K2NaCuCl6 [P21/c] / r2SCAN+rVV10 / cell volume per atom 24.2 Å^3/atom
LiMn2Ir4Ga [R-3m] / r2SCAN / max. atomic moment 3.41 Bohr magnetons / net magnetization 0.00 T / spin polarization ratio at the Fermi energy (absolute value) 0.0 % / energy by which FM order is favored over the best competing order -132 meV per magnetic atom
Na6BeO4 [P63mc] / r2SCAN / cell volume per atom 11.6 Å^3/atom
Co3PdF12 [C2/c] / a study of an altermagnet's splitting in HSE06 (with r2SCAN+U's k-mesh correction) (remark: from a coarse k-mesh) / HSE06 mean altermagnetic band splitting 0.188 eV